Calculated properties

| Crystal | Symmetry | System | experiment | Theory | Remark | Result |
|---|---|---|---|---|---|---|
| Bi3SbTe6 | R-3m | interstitial Mo, an ordered alloy | - | HSE06 hybrid DFT | a lower state may be missing; spin-orbit coupling matters here, and is left out; less sure for a partly filled d or f shell; a charge may not be stable; this method missed its lab check | (+3/+2) level relative to the valence band maximum 0.53 eV; (+3/+2) level's depth below the conduction band minimum 0.19 eV; (+2/+1) level relative to the valence band maximum 0.65 eV; (+2/+1) level's depth below the conduction band minimum 0.07 eV; (+1/0) level relative to the valence band maximum 0.72 eV; (+1/0) level's depth below the conduction band minimum 0.00 eV |
| 4H-CSi | - | vacancy-fluorine pair (VC–FC), kk configuration on C sites, total magnetic moment 1 μ_B for q = +2 and 0 μ_B for q = +1, metastable configuration for q = +1 | - | DD-r²SCAN | - | (+2/+1) level relative to the valence band maximum 1.50 eV; (+2/+1) level's depth below the conduction band minimum 2.00 eV |
| cubic ordered In0.25Al0.75P | P-43m, no. 215 | beryllium substituting for indium (BeIn), chemically ordered alloy | - | HSE06 + a hydrogenic model with r²SCAN's band mass | the host's gap may be too narrow; not checked against measurements | (0/-1) level relative to the valence band maximum 0.14 eV; (0/-1) level's depth below the conduction band minimum 2.26 eV |
| cubic ordered In0.25Al0.75As | P-43m, no. 215 | nitrogen substituting for arsenic (NAs), chemically ordered alloy | - | r²SCAN with HSE06 band edges | a charge may not be stable | (0/-2) level relative to the valence band maximum 2.10 eV; (0/-2) level's depth below the conduction band minimum 0.05 eV |
| cubic ordered Mg0.125Zn0.875Se | F-43m, no. 216 | interstitial silicon atom (Si_i), chemically ordered alloy | - | r²SCAN with HSE06 band edges | a lower state may be missing; the host's gap may be too narrow | (+2/0) level relative to the valence band maximum 1.42 eV; (+2/0) level's depth below the conduction band minimum 1.08 eV |
| MgZnO2 | Pmc21 | Pt on Zn's site, an ordered alloy | - | HSE06 hybrid DFT | spin-orbit coupling matters here, and is left out; less sure for a partly filled d or f shell; the host's gap may be too narrow | (+2/+1) level relative to the valence band maximum 0.95 eV; (+2/+1) level's depth below the conduction band minimum 2.91 eV; (+1/0) level relative to the valence band maximum 2.46 eV; (+1/0) level's depth below the conduction band minimum 1.41 eV; (0/-1) level relative to the valence band maximum 3.01 eV; (0/-1) level's depth below the conduction band minimum 0.86 eV |
| hexagonal La2O3 | - | chromium substituting for lanthanum (CrLa), total magnetic moment 1 μB for q = +2 and 2 μB for q = +1 | - | HISS | this method missed its lab check | (+2/+1) level relative to the valence band maximum 1.39 eV; (+2/+1) level's depth below the conduction band minimum 4.51 eV |
| monoclinic ZrO2 | P21/c | interstitial N, net spin 0 μB at charge +1 and 1 μB at charge 0, in a metastable form at charge +1 | - | HSE06 hybrid DFT | one charge is never the lowest (negative U) | (+1/0) level relative to the valence band maximum 2.49 eV; (+1/0) level's depth below the conduction band minimum 2.80 eV |
| normal spinel Al2MgO4 | - | calcium substituting for magnesium (CaMg) | - | DD-RSH-CAM | the host's gap may be too wide | (+1/0) level relative to the valence band maximum 1.50 eV; (+1/0) level's depth below the conduction band minimum 7.74 eV |
| baddeleyite-type HfO2 | - | yttrium-niobium pair (YHf–NbHf), ground-state structure at each charge state q | - | HSEsol | not checked against measurements | (+1/0) level relative to the valence band maximum 0.25 eV; pressure dependence of the (+1/0) level above E_V, d(E_T − E_V)/dP 7 meV/GPa; pressure coefficient of the (+1/0) transition level relative to the conduction band, as depth below the CBM 4 meV/GPa |
| cubic ordered Ga0.25Al0.75P | P-43m, no. 215 | barium substituting for gallium (BaGa), chemically ordered alloy | - | G0W0 from r²SCAN + r²SCAN relaxation energies | not converged with the cell's size; not checked against measurements | (+1/0) level relative to the valence band maximum 0.54 eV; (0/-1) level relative to the valence band maximum 1.10 eV |
| cubic CaF2 | Fm-3m, no. 225 | gold substituting for calcium (AuCa) | - | G0W0 from r²SCAN + r²SCAN relaxation energies | spin-orbit coupling matters here, and is left out; less sure for a partly filled d or f shell; the carriers may be the host's own; a charge may not be stable; the host's gap may be too narrow; not converged with the cell's size; not checked against measurements | (+2/+1) level relative to the valence band maximum 1.64 eV |
| Ge | - | substitutional silver atom (AgGe), ground-state structure at each charge state q | Ge (Fd-3m): defect level above the valence band 0.116 eV (for Ag, acceptor, 0/- transition, substitutional, DLTS) | r2SCAN meta-GGA | the spin is unsure | (0/-1) level relative to the valence band maximum 0.18 eV; pressure dependence of the (0/-1) level above E_V, d(E_T − E_V)/dP -4 meV/GPa; pressure coefficient of the (0/-1) transition level relative to the conduction band, as depth below the CBM 50 meV/GPa |
| Zn4SeS3 | P-43m | interstitial As, an ordered alloy | - | r²SCAN with HSE06 band edges | a lower state may be missing; the host's gap may be too narrow | (+1/0) level relative to the valence band maximum 1.30 eV; (+1/0) level's depth below the conduction band minimum 1.74 eV; (0/-1) level relative to the valence band maximum 2.14 eV; (0/-1) level's depth below the conduction band minimum 0.89 eV |
| bixbyite O3Sc2 | - | ruthenium substituting for scandium (RuSc), 8a site, CN = 6 (O), d_avg = 2.12 Å | - | HSE06 hybrid DFT | less sure for a partly filled d or f shell; the host's gap may be too narrow | (+2/+1) level relative to the valence band maximum 1.72 eV; (+2/+1) level's depth below the conduction band minimum 3.99 eV; (+1/0) level relative to the valence band maximum 2.80 eV; (+1/0) level's depth below the conduction band minimum 2.91 eV; (0/-1) level relative to the valence band maximum 3.76 eV; (0/-1) level's depth below the conduction band minimum 1.95 eV |
| interstitial Au in amorphous HfO2 | - | most stable site in each amorphous cell, cell-averaged | - | PBEsol on r²SCAN geometries | not checked against measurements; a learned potential made the glass; this method may prefer other sites | (+3/+1) level relative to the valence band maximum 0.49 eV; (+1/-1) level relative to the valence band maximum 2.14 eV |
| tetragonal HfO4Si | I41/amd, no. 141 | ruthenium substituting for silicon (RuSi) | - | HSE06 hybrid DFT | less sure for a partly filled d or f shell; the host's gap may be too narrow | (+2/+1) level relative to the valence band maximum 1.32 eV; (+2/+1) level's depth below the conduction band minimum 5.93 eV; (-1/-2) level relative to the valence band maximum 5.39 eV; (-1/-2) level's depth below the conduction band minimum 1.85 eV; (-2/-3) level relative to the valence band maximum 5.64 eV; (-2/-3) level's depth below the conduction band minimum 1.60 eV |
| interstitial Ag atom in amorphous SiOC with 9% C and no H | - | most stable site in each amorphous cell, cell-averaged | - | r2SCAN meta-GGA | not checked against measurements; the glass is a bond-switching model | (+1/-1) level relative to the valence band maximum 3.17 eV |
| c-In2O3 | - | oxygen-molybdenum pair (O_i–Mo_In), ground-state structure at each charge state q | - | DD-r²SCAN | not checked against measurements | (+1/0) level relative to the valence band maximum 2.65 eV; pressure dependence of the (+1/0) level above E_V, d(E_T − E_V)/dP 0 meV/GPa; pressure coefficient of the (+1/0) transition level relative to the conduction band, as depth below the CBM 36 meV/GPa |
| AlN | - | yttrium-magnesium pair (YAl–MgAl), ground-state structure at each charge state q | - | r2SCAN meta-GGA | not checked against measurements | (0/-1) level relative to the valence band maximum 0.56 eV; pressure dependence of the (0/-1) level above E_V, d(E_T − E_V)/dP 5 meV/GPa; pressure coefficient of the (0/-1) transition level relative to the conduction band, as depth below the CBM 37 meV/GPa |
| rutile O2Ti | - | iron substituting for titanium (FeTi), total magnetic moment 3 μB for q = +1 and 4 μB for q = 0 | - | HISS | one charge is never the lowest (negative U); the spin is unsure; depends on the cell's size; the host itself traps this carrier about as well; this method missed its lab check | (+1/0) level relative to the valence band maximum 0.46 eV; (+1/0) level's depth below the conduction band minimum 3.70 eV |
| zinc-blende BP | F-43m | Pd on B's site | - | G0W0 from r²SCAN + r²SCAN relaxation energies | less sure for a partly filled d or f shell; a charge may not be stable; not converged with the cell's size; not checked against measurements | (+2/+1) level relative to the valence band maximum 0.15 eV |
| GaP | - | vacancy-cadmium pair (VP–CdGa), ground-state structure at each charge state q | - | DD-r²SCAN | the spin is unsure; not checked against measurements | (-1/-2) level relative to the valence band maximum 1.70 eV; pressure dependence of the (-1/-2) level above E_V, d(E_T − E_V)/dP -8 meV/GPa; pressure coefficient of the (-1/-2) transition level relative to the conduction band, as depth below the CBM -10 meV/GPa |
| cristobalite-like GeSe2 | I-42d | Ru on Ge's site | - | HSE06 hybrid DFT | less sure for a partly filled d or f shell; a lower state may be missing; the host's gap may be too narrow | (0/-1) level relative to the valence band maximum 1.46 eV; (0/-1) level's depth below the conduction band minimum 0.99 eV; (-1/-3) level relative to the valence band maximum 2.08 eV; (-1/-3) level's depth below the conduction band minimum 0.36 eV |
| α-quartz O2Si | P3221, no. 154 | vacancy-carbon pair (VO–CO), total magnetic moment 1 μB for q = +1 and 2 μB for q = 0 | - | HSE06 hybrid DFT | the spin is unsure | (+1/0) level relative to the valence band maximum 3.73 eV; (+1/0) level's depth below the conduction band minimum 4.09 eV |
| cubic ordered AlSb0.75As0.25 | P-43m, no. 215 | cobalt substituting for aluminum (CoAl), chemically ordered alloy | - | DD-RSH-CAM | not converged with the cell's size; spin-orbit coupling matters here, and is left out; less sure for a partly filled d or f shell; this method missed its lab check | (0/-1) level relative to the valence band maximum 0.07 eV; (0/-1) level's depth below the conduction band minimum 1.40 eV |
| cubic O3Y2 | - | hydrogen-calcium pair (H_i–Ca_Y), ground-state structure at each charge state q | - | HSEsol | its two charges lie on unlike sites or axes; not checked against measurements | (+1/0) level relative to the valence band maximum 0.32 eV; pressure dependence of the (+1/0) level above E_V, d(E_T − E_V)/dP -10 meV/GPa; pressure coefficient of the (+1/0) transition level relative to the conduction band, as depth below the CBM 37 meV/GPa |
| rhombohedral BaO3Ti | R3m, no. 160 | iron substituting for titanium (FeTi) | - | DD-RSH-CAM | less sure for a partly filled d or f shell; this method missed its lab check | (+1/-1) level relative to the valence band maximum 1.23 eV; (+1/-1) level's depth below the conduction band minimum 3.96 eV; (-1/-2) level relative to the valence band maximum 3.66 eV; (-1/-2) level's depth below the conduction band minimum 1.53 eV |
| GaSb | - | interstitial silver atom (Ag_i) | - | DD-RSH-CAM + a hydrogenic model with r²SCAN's band mass | an unsure finite-size correction; a lower state may be missing; spin-orbit coupling matters here, and is left out; less sure for a partly filled d or f shell; this method missed its lab check | (+1/0) level relative to the valence band maximum 1.01 eV; (+1/0) level's depth below the conduction band minimum 0.00 eV |
| molybdenite (MoS2) | P63/mmc, no. 194 | chlorine substituting for sulfur (ClS), total magnetic moment 0 μB for q = +1 and 1 μB for q = 0 | - | HISS | this method missed its lab check | (+1/0) level relative to the valence band maximum 0.76 eV; (+1/0) level's depth below the conduction band minimum 0.56 eV |
| antimonselite (Sb2Se3) | - | interstitial magnesium atom (Mg_i) | - | DD-RSH-CAM | a lower state may be missing; the guest may have taken a host atom's site; this method missed its lab check | (+2/0) level relative to the valence band maximum 1.01 eV; (+2/0) level's depth below the conduction band minimum 0.37 eV |
| Ge4SeS3 | P-1 | P on S's site, an ordered alloy, on the 2i site with 3 Ge neighbours at a mean 2.44 Å | - | DD-RSH-CAM | may be too deep; this method missed its lab check | (0/-1) level relative to the valence band maximum 0.23 eV; (0/-1) level's depth below the conduction band minimum 1.35 eV |